Simulation summary

orthorhombic VPtNi(010) (Imm2, orthorhombic), 3.7 Å film by PBE -> mean density of states in a window of roughly ±0.2 eV centred on EF 2.135 states/eV per atom